Calculated properties

amorphous InGaZnO4, In atom (neighbours O at 2.07, 2.10, 2.13, 2.20, 2.28 and 2.62 Å; nearest metal Zn at 3.02 Å; 5.27 Å from the defect) at an O vacancy (charge +1; the missing O was bonded to 1 In, 1 Ga and 1 Zn; nearest metals Zn at 1.9 Å, Ga at 2.0 Å, In at 2.6 Å, Ga at 2.6 Å and In at 2.9 Å) by LAK on r2SCAN geometries (remark: not checked against measurements; a learned potential made the glass; it may ionize in a larger cell; the isotropic part lacks core polarization; this form is never the stable one in HSE06) => isotropic ¹¹⁵In hyperfine coupling 128 MHz, principal ¹¹⁵In hyperfine value (smallest in size) 125 MHz, principal ¹¹⁵In hyperfine value (middle in size) 125 MHz, principal ¹¹⁵In hyperfine value (largest in size) 134 MHz